r2SCAN with the RPA's correction predicts that ScAu$_{2}$ (I4/mmm) has a RPA-corrected average energy of a set of vacancies of 1.86 eV.
r2SCAN with the RPA's correction predicts that PdAu$_{3}$ (I4/mmm) has a RPA-corrected average energy of a set of vacancies of 1.18 eV.
r2SCAN with the RPA's correction gives CsAu$_{5}$ (P6/mmm) a RPA-corrected average energy of a set of vacancies of 0.88 eV.
r2SCAN with the RPA's correction predicts that WPd$_{3}$ (I4/mmm) has a RPA-corrected average energy of a set of vacancies of 1.87 eV.
r2SCAN with the RPA's correction gives NbAu2 (I4/mmm) a RPA-corrected average energy of a set of vacancies of 1.87 eV.